{"compound": "rhombohedral TiW3", "space_group": "R-3m", "system": "(0001) surface plane, 5.5 Å thick", "method": "WC", "remark": "doubtful: it includes the strain energy of another functional's geometry", "specific surface energy [J/m2]": 3.72}